Simulation summary

Calculations on the reaction SiF* → F* + Si* on Si-terminated tetragonal WSi2(112) precovered with 12.1 O per nm² (1.24 nm² cell) with rev-vdW-DF2 (remark: the surface itself rearranges; the layer rearranges into a higher form than its reference, and a lower one may exist; may include a further rebuilding of the surface) yield a TS F···Si distance (bond cleavage) of 1.84 Å, a magnitude of the imaginary vibrational wavenumber at the saddle point, slab kept rigid of 141 cm⁻¹, a Bader charge on the adsorbate in the transition state (net) of -0.42 e and a zero-point energy correction to the forward activation energy of -0.02 eV.